{"compound": "hcp Al", "space_group": "P63/mmc", "system": "at 5 GPa", "method": "SevenNet-0 (machine-learned potential)", "enthalpy referenced to the body-centred cubic phase [meV per atom]": -51.75}